Calculated properties

When dissolved Ir in RhAl in Pm-3m (rich limits set by the pure elements or spontaneous vacancies, ignoring other compounds) is calculated with RPBE on r²SCAN geometries (remark: the same calculation in r2SCAN missed its lab check), the equilibrium E_a for Rh-vacancy-assisted diffusion from the ground-state site, Rh-rich is 5.36 eV and the equilibrium activation energy for diffusion by the Rh vacancy mechanism, relative to its most stable site (Al-rich limit) is 3.77 eV.